Computed values

r²SCAN gives Zr$_{4}$CN$_{3}$ (R$\bar{3}$m) a ΔE$_{f}$ of -1.73 eV per atom. r²SCAN+U predicts that K$_{2}$Li$_{3}$FeO$_{4}$ (P2$_{1}$/c) has a magnetization M of 0.00 μB/atom.